{"formula": "the reaction MoOCl* → MoO* + Cl* on Mo/N-terminated β-Mo2N(001)", "xc": "RPBE//rev-vdW-DF2", "remark": "this method puts whole depositions too far uphill", "surface reaction energy ΔE, each adsorbate in its own cell [eV]": 1.00}
{"formula": "Si(110):H with one Si–H bond per top-layer atom", "case": "reaction Si-H* + SiH3Cl → Si-SiH2Cl* + H2, slab cell with a surface area of 1.25 nm²", "xc": "r2SCAN+rVV10", "remark": "not checked against measurements", "ΔE_rxn (separated reactants → adsorbed products) [eV]": -0.17, "E(separated products) − E(separated reactants) [eV]": -0.14, "byproduct desorption energy, E_des [eV]": 0.03}